Calculated properties

Q: What does PBE0-D3(BJ)/SMD//B3LYP-D4 give for the aqueous oxidation of the Si-Si bond of Si(SiH3)2(OH)-SiH3 (a cluster model of silicon) by H2O2 (1 further explicit water, etchant at 1 mol/L, multistep oxidation) (remark: this method missed its lab check; the change with temperature is unreliable)?
A: The base-10 logarithm of the per-bond Eyring rate in s⁻¹ at 80 °C and an etchant concentration of 1 mol L⁻¹ is -5.9.

Q: What does PBE0-D3(BJ)/SMD//B3LYP-D4 give for the aqueous cleavage of the Si-O bond of Si(CH3)3-OSi(OH)3 (a cluster model of a silylated oxide or low-k film) by HCl (reactants plus 3 explicit H2O, preformed etchant complex conc. 1 M, direct non-adduct route) (remark: this method missed its lab check; the change with temperature is unreliable)?
A: The per-bond log10 TST rate (rate in s⁻¹) for 1 M preassociated etchant at T = 80 °C is -4.1.

Q: What does r2SCAN-D4/SMD//B3LYP-D4 give for the aqueous cleavage of the Si-Si bond of SiH(OH)-SiH2 in the ring SiH(OH)(SiH2)4 (a cluster model of amorphous silicon) by HF (3 further explicit waters, etchant at 1 mol/L, associative path) (remark: this method missed its lab check; the change with temperature is unreliable)?
A: The base-10 logarithm of the per-bond Eyring rate in s⁻¹ at 80 °C and an etchant concentration of 1 mol L⁻¹ is 1.1.

Task: estimate the r2SCAN-D4/SMD//B3LYP-D4 result for the aqueous cleavage of the Si-N bond of Si(NH2)3-N(SiH3)2 (a cluster model of silicon nitride) by NH2OH (by its O) (3 extra explicit H2O, [etchant] = 1 M, associative pathway) (remark: this method missed its lab check; the change with temperature is unreliable; ωB97M-V's Si-N barriers are far below those from measured etch rates).
Answer: base-10 logarithm of the per-bond Eyring rate in s⁻¹ at 80 °C and an etchant concentration of 1 mol L⁻¹ 2.5

Q: What does ωB97M-V/C-PCM//B3LYP-D4 give for the aqueous cleavage of the Sn-O bond of Sn(OH)3-OSn(OH)2CH3 (a cluster model of a tin-oxo resist) by HF with H3O⁺ (via initial addition of the incoming ligand to the metal, 1 M etchant as a preformed complex, 3 added explicit waters) (remark: this method missed its lab check; the change with temperature is unreliable; the metal has fewer neighbors than in many solids, so may react far more easily than its film; the metal may hold too few waters; ωB97M-V's barriers on metals are below measured ones; forms with a further bridge, which can be much lower, were left out)?
A: The per-bond log10 TST rate (rate in s⁻¹) for 1 M preassociated etchant at T = 80 °C is 7.3.

Q: What does PBE0-D3(BJ)/SMD//B3LYP-D4 give for the aqueous oxidation of the Si-P bond of SiH2(OH)-PH2 (a cluster model of phosphorus-doped silicon) by HO2⁻ (3 further explicit waters, etchant at 1 mol/L, multistep oxidation) (remark: this method missed its lab check; the change with temperature is unreliable)?
A: The base-10 logarithm of the per-bond Eyring rate in s⁻¹ at 80 °C and an etchant concentration of 1 mol L⁻¹ is 6.5.

Q: What does ωB97M-V/C-PCM//B3LYP-D4 give for the breaking of the Si-N bond in a cluster model of SiCN, Si(NH$_{2}$)$_{3}$-N(CH$_{3}$)$_{2}$, by HF with H$_{3}$O⁺ participation in the aqueous phase (extra explicit H2O: 3, etchant: 1 mol/L, preassociated, mechanism: associative) (remark: this method missed its lab check; the change with temperature is unreliable; probably overstates the barrier, as another protonated group would leave first; ωB97M-V's Si-N barriers are far below those from measured etch rates)?
A: The per-bond log10 TST rate (rate in s⁻¹) for 1 M preassociated etchant at T = 80 °C is 7.6.

Task: estimate the ωB97M-V/C-PCM//B3LYP-D4 result for cleavage of the Si–O bond by the oxygen atom of NH$_{2}$OH in a Si(OSiH$_{3}$)(OH)$_{2}$-OSiH$_{3}$ cluster representing SiO$_{2}$ in water (3 extra explicit H2O, [etchant] = 1 M, associative pathway) (remark: this method missed its lab check; the change with temperature is unreliable).
Answer: base-10 logarithm of the per-bond Eyring rate in s⁻¹ at 80 °C and an etchant concentration of 1 mol L⁻¹ -3.3